Fe2CoPd in P4/mmm was studied in PBEsol, where its net magnetic moment equals 1.9 μB/atom.

Experimentally, CoFe (Pm-3m) has a saturation moment per atom of 2.4 μB (nearly complete atomic order). CoFe in Amm2, No. 38 was studied in optB88-vdW, where its net magnetic moment equals 2.1 μB/atom.

Within PBE, Pb2SnSe3 in P-3m1, No. 164 (pressurized to 4 GPa) is found to have a lowest optical phonon at the zone centre (negative if imaginary) of 52.51 cm⁻¹.

Within MACE-MPA-0 (machine-learned potential), Y2ScGaN4 in R3m, No. 160 is found to have a lowest optical phonon at the zone centre (negative if imaginary) of 69.04 cm⁻¹.